Simulation summary

a C dangling bond (backed by three Si) near the interface of SiO2 on the polar faces of 4H-SiC (model 2), 0.9 Å into the 4H-SiC from interface 2, the C face, (000-1), of 4H-SiC against SiO2 | DFT (r2SCAN) (remark: one site in one model; the same calculation in HSE06 failed its lab check) | defect level (0/-1) above EV of 4H-SiC 1.32 eV